Calculated properties

PBEsol predicts that SrCaZn4Bi4 in C2/m has a mean separation ⟨d⟩ between calcium and its 6 closest neighbors of 3.277 Å and a mean separation ⟨d⟩ between strontium and its 6 closest neighbors of 3.316 Å.
PBEsol predicts that ordered Ba$_{0.2}$Ca$_{0.8}$Te in C2/m has a mean separation ⟨d⟩ between calcium and its 6 closest neighbors of 3.181 Å.
r²SCAN gives ordered Sr$_{0.5}$Ca$_{0.5}$Mg$_2$PAs in Cm a mean separation ⟨d⟩ between calcium and its 6 closest neighbors of 3.098 Å and a mean separation ⟨d⟩ between strontium and its 6 closest neighbors of 3.128 Å.